* La2Ir2Ni (space group Immm), +3% biaxial strain in the (001) plane: HSE06 V/N 21.6 Å^3/atom
* SrCd4Se2S3 (space group Immm): r2SCAN (remark: doubtful) relative permittivity ε_r (electronic contribution, averaged over directions) 7.716, zero-frequency electronic refractive index (directional average) 2.778
* NbMo2 (space group Fmmm): PBEsol (remark: without LO-TO splitting) ω_max(Γ) 238 cm-1
* orthorhombic BaCaO6Sn2 (space group Imm2, #44): HSEsol+SOC calculated E_g^dir 3.324 eV
* orthorhombic GeV5 (space group Cmmm, #65), P = 5 GPa: r2SCAN+D3(BJ)-ATM V/N 12.9 Å^3/atom
* Li2MgSnS4 (space group P2/m): HISS calculated band gap 1.98 eV
* orthorhombic NbP2V (space group Pmc21, #26): PBEsol (remark: doubtful) resistivity ρ at 300 K 65.4 uOhm cm
* AgLaZnIn2 (space group I-4m2): PBEsol+D3(BJ) V/N 22.2 Å^3/atom
* tetragonal Ag2CaGeSi (space group I4mm, #107): LDA E_form -0.38 eV/atom
* orthorhombic GeHfO8Sn2 (space group Cmm2, #35): HSE06 calculated band gap 3.67 eV
* cubic Ni4RhTa (space group F-43m, #216), -1.5% equibiaxial strain in (001): BLYP average DOS within approximately ±0.2 eV of the Fermi level 1.196 states/eV per atom, strain energy 6.175 meV/atom, ⟨σ_∥⟩ (tension positive) -5.216 GPa
* monoclinic AlAsIn3Sb3 (space group Cm, #8): HSE06 unit-cell edge length a 8.951 Å, lattice parameter b 8.973 Å, c lattice constant 7.731 Å, mass per unit volume 5.307 g/cm3, mean NN distance 2.629 Å, conventional-cell β 125.1 °
* rhombohedral ordered CdS0.75Te0.25 (space group R3m, #160): HISS+SOC calculated E_g^dir 0.680 eV
* SrPb2Bi (space group P4/mmm), +0.8% biaxial strain in the (110) plane: PET-OMat-S (machine-learned potential) V/N 33.0 Å^3/atom
* hexagonal Al2Pd (space group P-62m, #189): PBEsol+DMFT largest long-lived d-shell local moment in the paramagnetic state 0.021 Bohr magnetons, largest instantaneous d-electron local moment 0.715 Bohr magnetons, quasi-particle mass in units of the bare band mass 1.004
* monoclinic NbO5SSnTa (space group Cm, #8): r2SCAN hole effective mass (harmonic mean over directions) 0.804 mₑ